PBEsol on HSE06 geometries predicts that interstitial H (charge +1; 4.6 Å into the 4H-SiC from the interface at the Si face (0001) of 4H-SiC; nearest its centre are H at 0.0 Å, C at 1.1 Å and Si at 1.8 Å) in a stack of Al<sub>2</sub>O<sub>3</sub> on a 4H-SiC(0001) substrate (remark: atoms' shifts narrowly missed their lab check; one small model of the interface) has an initial-state C 1s BE with the defect minus that without it, for one atom 1.1 Å from the defect center of 1.38 eV, an initial-state Si 2p BE with the defect minus that without it, for one atom 1.8 Å from the defect center of 1.09 eV, an initial-state C 1s BE with the defect minus that without it, for one atom 2.1 Å from the defect center of 0.64 eV, an initial-state ΔBE(Si 2p) due to the defect (avg. of 2 atoms, 2.1 Å from defect center) of 0.58 eV, an initial-state ΔBE(C 1s) due to the defect (avg. of 2 atoms, 2.4 Å from defect center) of 0.46 eV and an initial-state ΔBE(Si 2p) due to the defect (avg. of 2 atoms, 2.6 Å from defect center) of 0.42 eV.

HSE06 ΔSCF on r²SCAN+rVV10 geometries predicts that a surface Ti atom (bonded to 5 O, and to F of the adsorbate; 0.7 Å below the adsorbate-free surface's top heavy atom; one of 2 alike) beside intact adsorbed MoF6 on clean anatase TiO<sub>2</sub>(101) surface (adsorbed at a surface density of 0.86 × 10¹⁴ per cm²) (remark: its lab check passed, but had no case like this; at best metastable, as a reacted form is lower; less sure for a transition metal in a compound) has a Ti 2p3/2 CLS relative to the substrate component of 0.01 eV.